Simulation summary

Crystal  Case  Method  Remark  Result
shorted BaTiO3-based FeCAP (P4mm phase, (001) orientation) with Pt(001) electrodes  17 cation layers with TiO2 termination, fcc Pt coherently strained to the film in-plane, ideal abrupt interfaces, single domain, full Sn substitution of the outermost cation plane at the top interface, polarization pointing to the top interface, plane 1 at the bottom interface  r2SCAN+rVV10  not checked against measurements  polar cation–anion off-centring along the film normal in cation layer 13 0.18 angstrom; polar cation–anion off-centring along the film normal in cation layer 14 0.17 angstrom; polar cation–anion off-centring along the film normal in cation layer 15 0.18 angstrom; polar cation–anion off-centring along the film normal in cation layer 16 0.16 angstrom; polar cation–anion off-centring along the film normal in cation layer 17 0.47 angstrom
short-circuited bottom SrRuO3(001) (SrO-terminated) / tetragonal P4mm BaTiO3(001) / top Al(001) capacitor  film 17 cation planes thick, TiO2-terminated, cubic perovskite SrRuO3 and fcc Al both strained to fit the film, abrupt interfaces and a single domain, polarized downward, planes counted in the direction of P  r2SCAN+rVV10  not checked against measurements; an electrode reconstructed  polar cation–anion off-centring along the film normal in cation layer 13 0.15 angstrom; polar cation–anion off-centring along the film normal in cation layer 14 0.14 angstrom; polar cation–anion off-centring along the film normal in cation layer 15 0.15 angstrom; polar cation–anion off-centring along the film normal in cation layer 16 0.15 angstrom; polar cation–anion off-centring along the film normal in cation layer 17 0.11 angstrom
shorted PbZr0.5Ti0.5O3-based FeCAP (P4mm phase, (001) orientation) with Ni(001) electrodes  16 cation planes thick, ending in (Zr,Ti)O2 below and PbO above, ordered alloy, fcc Ni strained to fit the film, single domain, polarized away from the top interface, planes counted from the interface that the polarization points away from  r2SCAN+rVV10  not checked against measurements; an interface reacted  polar cation–anion off-centring along the film normal in cation layer 13 0.40 angstrom; polar cation–anion off-centring along the film normal in cation layer 14 0.31 angstrom; polar cation–anion off-centring along the film normal in cation layer 15 0.30 angstrom; polar cation–anion off-centring along the film normal in cation layer 16 0.22 angstrom